Calculated properties

[r²SCAN+rVV10] α-cristobalite SiO2(101) with 4.9 single silanols per nm², band of the C-C stretch of CH bonded to two C and Ru (mixed with the bend of CH bonded to two C and Ru; scissor of CH2 bonded to two C; the higher in wavenumber of 2 such; one mode per cell) at the reacting site after the step Ru(chd)(CO)3 → Ru(chd)(CO)2* + CO (chd = 1,3-cyclohexadiene), 1.6 nm² cell (remark: such values missed their lab check in r2SCAN+rVV10; the product may have lower forms): wave number (harmonic) = 1469 1/cm